{"compound": "LiBiTi2O6", "space_group": "P4/mmm", "method": "SevenNet-l3i5 (machine-learned potential)", "formation energy per atom [eV atom⁻¹]": -2.35}